Calculated properties

Crystal; Space group; Method; Density [g/cm³]; Signed distance to the hull of all other phases (positive above) [meV per atom]
B15 Cu16 P1 S32; No. 81; r2SCANh; 4.03; 50